## ZnCo2Se4 (space group No. 227)
r²SCAN+rVV10 results
formation energy from the elements: -0.47 eV atom⁻¹

## Ni7GeO9 (space group No. 12), temperature: 300
Boltzmann equation in PET-OMat, on a structure that the potential relaxed and DFT didn't results
directionally averaged lattice contribution to the thermal conductivity at 300 K (MLFF + BTE): 13.22 W/mK
direction-averaged LTC in the isotopically pure limit at 300 K (MLP-based phonon BTE): 13.56 W/mK
average fractional linewidth Γ/ω at T = 300 K from the phonon BTE with an ML potential: 1.84 %
Γ_4ph/Γ_total of heat-carrying modes (300 K, BTE, ML potential): 5.2 %
Λ50 at 300 K (phonon BTE, MLIP): 55.5 nm

## Gd2CuTiO6 (space group No. 2)
r²SCAN+U results
magnetic moment: 0.00 Bohr magnetons per atom

## MgAlB4 (space group No. 71)
r²SCAN, from the Fermi surface results
mean plasma frequency: 6.97 eV